First-principles data

When rhombohedral InGaZnO₄ (R3m) with Br substituting for 6.25% of the O (3.1×10²¹ dopants per cm³) (Ga/Zn layer-ordered crystal, charge-neutral dopants repeated periodically, Ga_1Zn_3-coordinated site of symmetry 3m, cell at the pristine-host r2SCAN lattice, spin-orbit omitted) is calculated with LAK on r2SCAN geometries (remark: the same calculation in HSE06 missed its lab check; the structure may be peculiar to so small a cell), the free-carrier optical mass for light polarised along c (rigid-band host, equal electron concentration) is 0.960 m₀ and the in-plane (⊥ c) electron optical mass for the rigid-band host at equal carrier concentration is 0.555 m₀.

When Te-substituted Si₃Ge (P-4m2, 0.521% of Si atoms replaced, dopant density 1.9×10²⁰ cm⁻³) (ordered alloy, charge-neutral dopants repeated periodically, Si_2Ge_2-coordinated site, cell at the pristine-host r2SCAN lattice, site symmetry mm2 (C2v), spin-orbit omitted) is calculated with LAK on r2SCAN geometries (remark: the same calculation in HSE06 missed its lab check; another form is close in energy, and other methods may prefer it), the free-carrier optical mass for light polarised along c (rigid-band host, equal electron concentration) is 0.315 m₀ and the in-plane (⊥ c) electron optical mass for the rigid-band host at equal carrier concentration is 0.557 m₀.